With MACE-MPA-0 (machine-learned potential), we obtain for LuTaN2O (Ima2) (remark: doubtful) a lowest optical phonon at the zone centre (negative if imaginary) of -33.33 cm⁻¹.
Calculations on Nb2MoRu (Fm-3m) with DFT-PBEsol yield a lowest optical phonon at the zone centre (negative if imaginary) of 192.2 cm⁻¹.